Simulation summary

Within DFT-PBE, P substituting for C (site 5 of 6) in NbSiC2 in P3m1 (1 in 18) (remark: doubtful: it includes the strain energy of another functional's geometry) is found to have a substitutional energy of -0.03 eV.
ordered Sn0.25Si0.625Ge0.125 in P3m1, #156 was studied in DFT-PBE, where its lattice parameter along the a axis equals 4.094 angstrom and its c equals 13.48 angstrom.
Within r2SCAN+rVV10, Tl6TaNbSe8 in P-43m (remark: doubtful: it includes the strain energy of another functional's geometry) is found to have an E_form of -0.68 eV/atom.
The (100) surface of Ga2AlPAs2 in I-4m2 (7.9 Å film) was studied in DFT-r2SCAN (remark: doubtful: it includes the strain energy of another functional's geometry), where its surface energy γ equals 0.81 J/m2.
Within r2SCAN+SOC, La2BC3 in Amm2 is found to have a N(E) within ~0.4 eV of EF of 0.231 states/eV per atom.
ordered PdSbTe0.5Se0.5 in P2_1, #4 was studied in PET-MAD-S 1.6 (machine-learned potential), where its B0 equals 76 GPa.
ordered AlTa0.5Nb0.5O4 in Cmmm, #65 was studied in DFT-r2SCAN, where its lattice parameter along the a axis equals 6.381 angstrom, its cell length b equals 6.492 angstrom, its c equals 2.989 angstrom, its volumetric mass density equals 6.113 g/cc, its average nearest-neighbor distance equals 1.938 angstrom and its mean bond length at the Nb site for 6-fold coordination equals 1.981 angstrom.
the PbSnSTe(11-20) surface in R3m, #160 (slab thickness = 6.6 Å) was studied in PBE0@PBE, where its calculated direct gap Eg,dir equals 1.718 eV.
FeB-type zirconium monogermanide was studied in DFT-PBE, where its atomic volume equals 18.9 Å^3/atom.
Within DFT-PBE, a neutral Al_{In} center in ordered In0.5Al0.5N in P3m1, #156 (calculated in a cell of 36 atoms) is found to have an average displacement of first-nearest-neighbor atoms away from the defect site of -0.200 angstrom and a greatest distance moved by any host atom of 0.220 angstrom.
A (110)-oriented slab of MgSc2Al (ca. 7 Å thick, outermost magnesium exchanged for cadmium) was studied in DFT-PBE, where its E_vac − EF equals 4.00 eV.
The (11-20) surface of MoP in P-6m2 (4.8 Å film) was studied in DFT-PBEsol (remark: doubtful: it includes the strain energy of another functional's geometry), where its surface energy γ equals 2.60 J/m2.